{"formula": "cubic diamond (carbon)", "case": "As on a lattice site next to a C self-interstitial (As_C–C_i), charge +2, spin 1/2, about Cs symmetry, nucleus: C with 3 C at 1.52 to 1.53 Å and 1 As at 1.81 Å, 4.11 Å from the atom with the most spin", "xc": "HSE", "¹³C isotropic hyperfine parameter a_iso [MHz]": 20.6, "b(¹³C) (where A∥ = a + 2b) [MHz]": 4.74, "Voronoi spin population of the atom [electrons]": 0.036, "net s-electron spin within the atom's projector augmented-wave sphere [electrons]": 0.004, "l = 1 component of the spin population in the atom's PAW sphere [electrons]": 0.025}
{"formula": "4H-silicon carbide", "case": "C-on-Si antisite defect next to a C-on-Si antisite defect (C_Si–C_Si), 4H polytype, charge +1, spin 1/2, on the quasi-cubic site of Si and the quasi-cubic site of Si, about C1 symmetry, nucleus: C with 4 C at 1.56 to 1.67 Å, part of the defect, 1.56 Å from the atom with the most spin", "xc": "HSE", "¹³C isotropic hyperfine parameter a_iso [MHz]": -24.6, "b(¹³C) (where A∥ = a + 2b) [MHz]": 0.63, "Voronoi spin population of the atom [electrons]": -0.009, "net s-electron spin within the atom's projector augmented-wave sphere [electrons]": -0.004, "l = 1 component of the spin population in the atom's PAW sphere [electrons]": -0.015}